compound & symmetry & system & expt. & method & remark & enthalpy of formation [eV/atom] \\
\hline
ordered Sn$_{0.75}$Ge$_{0.25}$S$_{0.125}$Se$_{0.625}$Te$_{0.25}$ & Pm, no. 6 & - & - & optB88-vdW & - & -0.37 \\
ordered YTa$_{0.5}$Nb$_{0.5}$O$_4$ & C2, no. 5 & - & - & WC & doubtful: it includes the strain energy of another functional's geometry & -3.29 \\
osmium ruthenium boride (OsRuB$_4$) & Pmm2, no. 25 & - & - & DFT (PBEsol) & - & -0.28 \\
SnRuSrBaO6 & I-4 & - & - & DFT (PBE) & - & -1.93 \\
SnPbC$_2$Si$_{12}$ & R3m, no. 160 & - & - & DFT (PBEsol) & doubtful: it includes the strain energy of another functional's geometry & 0.33 \\
orthorhombic CsPbBr3 & Pnma & - & - & SevenNet-0 (machine-learned potential) & - & -1.44 \\
silicon dioxide & Pna2$_1$, no. 33 & - & SiO2 (α): formation enthalpy -910.7 kJ/mol (single crystal, 298.15 K, calorimetry) & MACE-MPA-0 (machine-learned potential) & - & -2.98 \\
strontium chromium nitride (Sr$_3$CrN$_3$) & P6$_3$/m, no. 176 & - & - & DFT-LDA & doubtful: it includes the strain energy of another functional's geometry & -1.10 \\
Ru-Ni-Cu compound Ru$_2$Ni$_2$Cu & C2/m, no. 12 & - & - & DFT (PBEsol) & - & 0.14 \\
PbGeSe$_2$ & I4$_1$/amd, no. 141 & - & - & DFT-LDA & - & -0.33 \\
hafnium vanadium sulfide (HfVS$_4$) & P2/c, no. 13 & atomically thin sheet, 1 layer & - & PBE+D3(BJ) & - & -1.16 \\
GeSb$_2$SeTe$_3$ & R3m, no. 160 & atomically thin sheet, 1 layer & - & r2SCAN+rVV10 & doubtful: it includes the strain energy of another functional's geometry & -0.08 \\
Ga5P4Sb & I-4m2 & - & - & SevenNet-0 (machine-learned potential) & - & -0.34 \\
Sc4InGa2AlN8 & Cm & - & - & r2SCAN+rVV10 & doubtful: it includes the strain energy of another functional's geometry & -1.36 \\
FeSb2 & Pnnm & - & formation enthalpy -15.1 kJ/mol (298 K) & DFT (PBEsol) & - & -0.09 \\
SnGeBi4Se8 & - & sheet & - & r2SCAN meta-GGA & doubtful: it includes the strain energy of another functional's geometry & -0.34 \\
Sn2Ge2Te3Se & Cm & - & - & DFT (PBE) & - & -0.20 \\
Ti$_8$Al$_2$C$_3$N$_3$ & P3m1, no. 156 & - & - & DFT (PBE) & - & -1.16 \\
Cd$_2$BiSbGa$_2$S$_8$ & C2, no. 5 & - & - & PBE+D4 & doubtful: it includes the strain energy of another functional's geometry & -0.50 \\
Na2Li2TaNb3O12 & R3 & - & - & DFT (PBEsol) & - & -2.65 \\
Rh-Co compound RhCo & P6$_3$/mmc, no. 194 & - & - & vdW-DF2 & doubtful: it includes the strain energy of another functional's geometry & 0.21 \\
molybdenum cobalt boride (MoCoB) & P$\bar{6}$2m, no. 189 & - & - & MACE-MPA-0 (machine-learned potential) & - & -0.40 \\
tantalum niobium nitride (TaNb$_6$N$_7$) & P$\bar{6}$m2, no. 187 & - & - & DFT (PBE) & - & -1.17 \\
ordered Ga$_{0.8}$Al$_{0.2}$As & I$\bar{4}$, no. 82 & - & - & PBE+D4 & doubtful: it includes the strain energy of another functional's geometry & -0.33 \\